First-principles data

TlIn3Se4 [I422] was studied in hybrid DFT (HSE06), where its calculated E_g (direct) equals 0.62 eV and its calculated band gap with SOC equals 0.50 eV. Within hybrid DFT (HSE06), hexagonal strontium copper gallium arsenide (Sr2CuGa2As3) [P-6m2, no. 187] is found to have a calculated E_g (direct) of 0.28 eV. Within hybrid DFT (HSE06), InNbO3 [R3m] is found to have a calculated E_g (direct) of 1.51 eV. Within hybrid DFT (HSE06), KDySe2 [R-3m] (remark: 4f levels left out) is found to have a calculated E_g (direct) of 3.64 eV and a calculated band gap with SOC of 2.60 eV.